DD-RSH-CAM gives S on Ge's site in diamond-cubic Ge [Fd-3m] a d_min(S–Ge), q = -2 of 2.27 Å and an off-center displacement of S (charge state -2) of 1.59 Å.